Calculated properties

Calculations on a nanosheet of GeS (germanium monosulfide) with rev-vdW-DF2 yield a theoretical electronic band gap of 1.7 eV. With PBE+D3(BJ), we obtain for Sn3SSe5 in R3 (+1.5% biaxial strain in the (0001) plane, other dimensions held) a me* of 0.30 mₑ. With PBE+D3(BJ), we obtain for Ag2InGaTe4 in Ama2 a density of electronic states g(E) within roughly 0.4 eV on either side of the Fermi level of 0.194 states/eV per atom. With r²SCAN+rVV10, we obtain for Hf3ZrSe5Te3 in Pm (-4.5% biaxial strain in the (001) plane, other dimensions held) a ΔE vs. the undeformed cell of 43.85 meV atom⁻¹ and a mean biaxial stress (tension positive) of -6.265 GPa. With DFT-PBE, we obtain for LiC in Immm a me* of 0.60 mₑ. With DFT-PBEsol, we obtain for Na2Li2OSe in R3m (at 6 GPa) a theoretical Eg^dir of 1.897 eV. With DFT (LDA), we obtain for TaNbC2 in P-6m2 (-0.8% biaxial strain in the (0001) plane) (remark: without LO-TO splitting) a highest-frequency Γ mode without LO–TO splitting of 715 cm⁻¹. With revTPSS, we obtain for TeMoO6 in P4/mmm (at 5 GPa) (remark: doubtful) a density of electronic states g(E) within roughly 0.2 eV on either side of the Fermi level of 0.059 states/eV per atom.